Computed values

(001) surface of α-PbO2-type (Pbcn) TiO2, Δμ_w = -1.5 eV relative to an isolated H2O molecule at 0 K, most stable of the terminations sampled / r2SCAN+rVV10 (remark: not checked against measurements) / γ 1.55 J m⁻² / θ_H2O 0 H2O per nm²